Calculated properties

At the rVV10 level, 1T-PtSe2 (P-3m1) (+1.5% shear strain between [11-20] and [0001]) shows a N(E) within ~0.2 eV of EF of 0.265 states/eV per atom, an avg. Fermi velocity vF of 3.943 10⁵ m/s, a strain energy of 0.414 meV atom⁻¹ and a stress in shear of 0.403 GPa.

At the DFT-r2SCAN level, cubic GaAgCa₂ (Fm-3m) shows a N(E) within ~0.2 eV of EF of 0.610 states/eV per atom, an avg. Fermi velocity vF of 6.575 10⁵ m/s, a ħω_p (directional average) of 5.515 eV and an orientationally averaged ρλ figure of merit of 11.65 10⁻¹⁶ Ω m².

At the LDA (VWN) level, trigonal W₂ZrS₂Se₄ (P-3m1) shows a N(E) within ~0.2 eV of EF of 0.347 states/eV per atom.

According to AM05, ZnTi₂N MAX phase has a N(E) within ~0.2 eV of EF of 0.565 states/eV per atom.

According to DFT-r2SCAN, tetragonal Al₂ZnCuLa (I-4m2) has a N(E) within ~0.2 eV of EF of 0.400 states/eV per atom, a ħω_p (directional average) of 5.382 eV, an ωp (basal plane) of 5.214 eV, an intraband plasma frequency ωp (E ∥ c) of 5.704 eV, an orientationally averaged ρλ figure of merit of 13.06 10⁻¹⁶ Ω m² and a ρλ figure of merit for basal-plane transport of 13.96 10⁻¹⁶ Ω m².

At the DFT-r2SCAN level, BaNi3Ga2 (P6/mmm) shows a N(E) within ~0.2 eV of EF of 0.388 states/eV per atom, a ħω_p (directional average) of 4.173 eV, an ωp (basal plane) of 2.354 eV, an intraband plasma frequency ωp (E ∥ c) of 6.415 eV, an orientationally averaged ρλ figure of merit of 18.06 10⁻¹⁶ Ω m² and a ρλ figure of merit for basal-plane transport of 42.12 10⁻¹⁶ Ω m².

According to optB88-vdW, orthorhombic Sn₈AuAg (C222) has a N(E) within ~0.2 eV of EF of 0.489 states/eV per atom.

At the DFT-r2SCAN level, tetragonal SnV (I4/mmm) shows a N(E) within ~0.2 eV of EF of 0.725 states/eV per atom, an avg. Fermi velocity vF of 3.160 10⁵ m/s, a ħω_p (directional average) of 3.436 eV, an ωp (basal plane) of 4.062 eV, an intraband plasma frequency ωp (E ∥ c) of 1.553 eV and an orientationally averaged ρλ figure of merit of 15.09 10⁻¹⁶ Ω m².